compound, space group, system, method, remark, result
gaseous B(NH3), -, name: ammineboron, r2SCAN-D4//ωB97X-D3(BJ), not checked against measurements, anion vertical detachment energy (the anion is in loosely held pieces) 1.71 eV
polar orthorhombic (Pca21) Hf0.5Zr0.5O2 with uncompensated vacancies on 3.12% of the O sites, -, "(001) film at +2% biaxial strain, one quasi-random Hf16Zr16O62 cell", PBEsol, not checked against measurements, lattice constant a 5.343 Å; lattice constant b 5.136 Å; lattice constant c 4.972 Å
cleavage of the Si–Si bond in the Si cluster model SiH(OH)₂-SiH₃ by HF in water, -, "3 further explicit waters, etchant at 1 mol/L, associative path", ωB97M-V/SMD//B3LYP-D4, this method missed its lab check, gas-phase electronic part of the Gibbs energy barrier at 25 °C 74.6 kJ/mol; continuum solvation part of the Gibbs energy barrier at 25 °C -53.9 kJ/mol; zero-point part of the Gibbs energy barrier at 25 °C 2.8 kJ/mol; thermal enthalpy part of the Gibbs energy barrier at 25 °C 0.3 kJ/mol; entropic (-TΔS) part of the Gibbs energy barrier at 25 °C 44.5 kJ/mol
"In-Ga-Zn oxide (amorphous, 1:3:2 metal atomic ratio)", -, "O atom (bonded to 3 In and 1 Zn at 1.94 to 2.25 Å), defect-free, quenched sample 3", HSE06 on r2SCAN geometries, such values missed their lab check; a learned potential made the glass, quadrupole coupling C_Q of ¹⁷O 1.84 MHz
α-quartz silicon dioxide, P3₂21, "Sn_Si-Hᵢ, charge -1, atom: O with 1 Si at 1.58 Å and 1 Sn at 2.08 Å, 1.7 Å from the defect", HSE06 ΔSCF on r2SCAN geometries, such values missed their lab check, core-level O 1s binding-energy shift (relative to the perfect crystal) -3.15 eV
wurtzite ZnO, P63mc, "interstitial H, charge +1, C3v symmetry, local vibrational mode: the 2nd highest of 3, a bend or wag of H across its bond to O, 2-fold degenerate", PBEsol at r2SCAN's lattice, -, harmonic wavenumber 634 cm-1
"EtSH adsorbed on fluorinated rutile TiO2(110), with 5.2 terminal F and 5.2 bridging F per nm²", -, "coverage 0.87 per nm², intact", RPBE-D3//r2SCAN+rVV10, "not checked against measurements; depends on the slab's thickness; the surface is metastable, as it has a lower form", adsorption energy (negative if bound) -0.26 eV
single Pd atom on freestanding monolayer 1H-MoTe₂ with a V_Mo defect, -, at the transition state for passing through, r2SCAN+rVV10, -, distance from the sheet's mid-plane 2.10 Å; Bader charge of Pd -0.22 e; Hirshfeld moment of Pd 0.01 μB; net spin moment 2 μB; shortest Pd-Te distance 2.47 Å; deformation energy of the sheet 0.97 eV
"In-Ga-Zn oxide (amorphous, 1:1:2 metal atomic ratio)", -, "O atom (bonded to 1 Ga and 3 Zn at 1.85 to 2.24 Å), defect-free, quenched sample 6", r2SCAN with semicore states, such values missed their lab check; a learned potential made the glass, quadrupole coupling C_Q of ¹⁷O -2.79 MHz
reaction cyclo[C(CH2CH3)(Si)CHCHCHCH]* → (EtCp)* + Si* on Ni-terminated δ-Ni2Si(100) (axes b < a < c), -, -, RPBE//rev-vdW-DF2, not checked against measurements; the surface itself rearranges, reaction energy (each species adsorbed separately) 0.00 eV
θ-tantalum mononitride, P-6m2, -, r2SCAN+SOC + Boltzmann transport, the same calculation in r2SCAN missed its lab check, phonon-limited resistivity at 673 K (along a) 62.6 μΩ cm; phonon-limited resistivity at 673 K (along c) 69.8 μΩ cm; phonon-limited resistivity at 673 K (averaged over directions) 64.8 μΩ cm
product complex of the gas-phase protolysis Ir(acac)(CO)2 + N2H4 → Ir(NH2NH)(CO)2 + Hacac, -, "singlet; Hacac: acetylacetone (enol), acac: acetylacetonate", ωB97X-D3(BJ), -, Ir-O distance (bond that the reaction breaks) 3.75 Å; Ir-O Mayer bond order (bond that the reaction breaks) 0.00; H-N distance (bond that the reaction breaks) 4.18 Å; H-N Mayer bond order (bond that the reaction breaks) 0.00; Ir-N distance (bond that the reaction forms) 2.03 Å; Ir-N Mayer bond order (bond that the reaction forms) 1.29
S substituting for one Si atom in the outermost atomic layer of Si-terminated PtSi(011), -, axes b < a < c, BEEF-vdW on rescaled rev-vdW-DF2 geometries, "the same calculation in rev-vdW-DF2 missed its lab check on pure metals; metastable, as the impurity lies lower away from the site", "substitution energy (S taken from gaseous H2S minus H2, Si returned to solid Si) 0.18 eV; segregation energy (from the like site 5.1 Å deep, negative if this site is favored) -1.67 eV"
isolated Si⁰–Ca⁰ atom pair, -, "lowest electronic state found, head-on collision, by centre-of-mass energy", scalar-relativistic ωB97M-V, not checked against measurements, distance of closest approach (at 1000 eV) 0.4328 Å; distance of closest approach (at 3000 eV) 0.2731 Å
the reaction Ir(cyclo[C(CHCH3)CHCHCHCH])* → Ir* + cyclo[C(CHCH3)CHCHCHCH]* on Al/Ir-terminated IrAl(110), -, -, optB88-vdW//rev-vdW-DF2, the same calculation in rev-vdW-DF2 missed its lab check; a much lower path may exist, activation barrier from the adsorbed reactant 1.29 eV
"Si0.5Ge0.5(100)-(2×1), with one Cl on each dimer atom", -, "etch step (*Ge)(*GeCl)(*Si)SiCl + HCl(g) → (*Ge)(*Si)SiCl2 + *GeHCl (HCl breaking the Si-Ge dimer bond), 1.22 nm² cell", transition-state theory on RPBE//r2SCAN+rVV10, r2SCAN+rVV10 missed its lab check on barriers; one random arrangement of the alloy, "log10 of the rate of crossing the barrier in s⁻¹ (from the gas at 1 Torr, per free site, 25 °C) -34.3; log10 of the rate of crossing the barrier in s⁻¹ (from the gas at 1 Torr, per free site, 250 °C) -18.3; log10 of the rate of crossing the barrier in s⁻¹ (from the gas at 1 Torr, per free site, 600 °C) -9.7"